First-principles data

Within DFT-PBEsol, monoclinic HfTi2GeO8 [C2/m] is found to have a GH of 113.3 GPa, a Hill-averaged Young's modulus of 291.4 GPa, a νH of 0.285, a polycrystalline longitudinal sound velocity of 7.800 km s⁻¹ and a polycrystalline shear wave velocity of 4.276 km s⁻¹.
Within Stillinger-Weber (force field), Zn6SSe4Te [P3m1] is found to have a GH of 33.22 GPa, a Hill-averaged Young's modulus of 87.53 GPa, a c11 of 138.5 GPa, a c12 of 65.27 GPa, a c13 of 50.24 GPa and a c33 of 116.2 GPa.
Within DFT-PBEsol, monoclinic K2CaIBr3 [Cm] is found to have a GH of 8.84 GPa, a Hill-averaged Young's modulus of 22.34 GPa, a highest Γ-point phonon frequency of the simulation cell of 200.7 1/cm, an E_mix (ref. K2CaBr4 and K2CaI4, both C2/m) of -2.736 meV per atom, a νH of 0.263 and a polycrystalline longitudinal sound velocity of 2.849 km s⁻¹.
orthorhombic TaWMo2P4 [Pmm2] was studied in PET-MAD-S 1.6 (machine-learned potential), where its GH equals 121.4 GPa, its Hill-averaged Young's modulus equals 302.6 GPa, its νH equals 0.247, its polycrystalline longitudinal sound velocity equals 6.144 km s⁻¹, its polycrystalline shear wave velocity equals 3.563 km s⁻¹ and its Debye temperature (elastic) equals 479.7 K.
orthorhombic YIn2AlN4 [Pmm2] was studied in PET-OMAD-S (machine-learned potential), where its GH equals 46.47 GPa, its Hill-averaged Young's modulus equals 125.0 GPa, its highest Γ-point phonon frequency of the simulation cell equals 665.9 1/cm, its νH equals 0.344, its polycrystalline longitudinal sound velocity equals 5.853 km s⁻¹ and its polycrystalline shear wave velocity equals 2.851 km s⁻¹.
monoclinic CsRbZn2I6 [Cm] was studied in SevenNet-l3i5 (machine-learned potential), where its GH equals 2.64 GPa, its Hill-averaged Young's modulus equals 6.64 GPa, its highest Γ-point phonon frequency of the simulation cell equals 185.9 1/cm, its E_mix (ref. CsZnI3 and RbZnI3, both Cmc21) equals 0.597 meV per atom, its νH equals 0.256 and its polycrystalline longitudinal sound velocity equals 1.479 km s⁻¹.
Within PET-OMAD-S (machine-learned potential), trigonal In2AgSn2 [P-3m1] is found to have a GH of 8.92 GPa, a Hill-averaged Young's modulus of 25.12 GPa, a c11 of 59.77 GPa, a c12 of 44.32 GPa, a c13 of 37.69 GPa and a c33 of 56.08 GPa.
Within rigid-ion Morse (force field), Ba3Sc4O9 [R-3] is found to have a GH of 63.82 GPa, a Hill-averaged Young's modulus of 164.5 GPa, a νH of 0.289, a polycrystalline longitudinal sound velocity of 6.407 km s⁻¹, a polycrystalline shear wave velocity of 3.491 km s⁻¹ and a Debye temperature (elastic) of 474.5 K.
Hf2CS [R-3m] was studied in PET-MAD-S 1.6 (machine-learned potential), where its GH equals 116.6 GPa, its Hill-averaged Young's modulus equals 283.8 GPa, its c11 equals 331.3 GPa, its c12 equals 82.56 GPa, its c13 equals 91.96 GPa and its c33 equals 307.8 GPa.
tetragonal Nb4CuGa [I422] was studied in MACE-MPA-0 (machine-learned potential), where its GH equals 51.40 GPa, its Hill-averaged Young's modulus equals 139.2 GPa, its c11 equals 228.4 GPa, its c12 equals 156.3 GPa, its c13 equals 122.1 GPa and its c33 equals 194.0 GPa.
monoclinic Ga3Al3As4Sb2 [Cm] was studied in DFT-PBEsol, where its GH equals 34.91 GPa, its Hill-averaged Young's modulus equals 88.24 GPa, its highest Γ-point phonon frequency of the simulation cell equals 358.8 1/cm, its νH equals 0.264, its Vickers hardness HV from an empirical formula equals 5.271 GPa and its polycrystalline longitudinal sound velocity equals 4.832 km s⁻¹.
Within MACE-MPA-0+D3(BJ) (machine-learned potential), monoclinic Cu2Sc2SeSTe2 [C2] is found to have a GH of 32.30 GPa, a Hill-averaged Young's modulus of 82.46 GPa, a νH of 0.277, a polycrystalline longitudinal sound velocity of 4.263 km s⁻¹, a polycrystalline shear wave velocity of 2.369 km s⁻¹ and a Debye temperature (elastic) of 284.5 K.
CaTl2Br4 [C2/m] was studied in SevenNet-l3i5 (machine-learned potential), where its GH equals 6.28 GPa, its Hill-averaged Young's modulus equals 16.33 GPa, its νH equals 0.300, its polycrystalline longitudinal sound velocity equals 2.083 km s⁻¹, its polycrystalline shear wave velocity equals 1.114 km s⁻¹ and its Debye temperature (elastic) equals 112.2 K.
Within DFT-PBEsol, SrInBi [P3m1] is found to have a GH of 12.57 GPa, a Hill-averaged Young's modulus of 33.32 GPa, a c11 of 58.80 GPa, a c12 of 24.52 GPa and a c13 of 25.62 GPa.
Within PET-MAD-S 1.6 (machine-learned potential), Na4GaI3Cl2 [Cm] is found to have a GH of 10.27 GPa, a Hill-averaged Young's modulus of 26.06 GPa, a highest Γ-point phonon frequency of the simulation cell of 174.2 1/cm, an E_mix (ref. Na4GaI5 and Na4GaCl5, both C2/m) of 24.05 meV per atom, a νH of 0.269 and a polycrystalline longitudinal sound velocity of 3.068 km s⁻¹.
Within PET-OMat-S (machine-learned potential), rhombohedral Sc2GeS [R-3m] is found to have a GH of 38.03 GPa, a Hill-averaged Young's modulus of 98.14 GPa, a c11 of 111.2 GPa, a c12 of 55.46 GPa, a c13 of 59.56 GPa and a c33 of 134.1 GPa.